Computed values

formula	symmetry	case	functional	remark	result
Cu2CdSnS2Se2	Fmm2	bismuth-for-selenium substitution (Bi_Se), site fraction 1/8	MS0	doubtful: it includes the strain energy of another functional's geometry	substitution energy 1.69 eV
Zr2In9	P-3m1	niobium-for-zirconium substitution (Nb_Zr), site fraction 1/6	r2SCAN+SOC	-	substitution energy 1.46 eV
Zr3GaN2	P6_3/mmc	aluminum-for-gallium substitution (Al_Ga), site fraction 1/6	r²SCAN	-	substitution energy 0.25 eV
HgSe	Pnma	sheet, 1 layer	rVV10	-	orientationally averaged effective hole mass (harmonic average) 0.309 m_e